RPBE gives atomic O adsorbed on bare TiC(100) (coverage 0.82 per nm²) (remark: the same calculation in r2SCAN+rVV10 missed its lab check) an electronic adsorption energy ΔE_ads, exothermic negative of -5.04 eV and a ΔE_ads relative to ½ O₂(g) of -2.14 eV.
rev-vdW-DF2//r²SCAN+rVV10 gives the reaction Ru(tmm)(CO)3 → Ru(tmm)(CO)2* + CO (Ru(tmm)(CO)3 = tricarbonyl(trimethylenemethane)ruthenium) at a full inhibitor layer of 2,2,6,6-tetramethyl-3,5-heptanedione (enol) (bound by Hthd + OH* → C11H19O2* + H2O; 1.4 per nm²), less one molecule per cell, on amorphous SiO₂ with 4.1×10¹⁴ OH/cm² (lateral cell area: 1.45 nm²) (remark: not checked against measurements; from a constrained structure, not a true saddle; one patch of a glass that a learned potential made; the constraint may raise the top; the slab has a lower form) an apparent activation energy relative to the separated reactants of 1.62 eV, an activation barrier relative to the adsorbed state of 2.31 eV and a shift of the transition-state energy by the inhibitor, inhibited less uninhibited surface, each at its best site of 0.53 eV.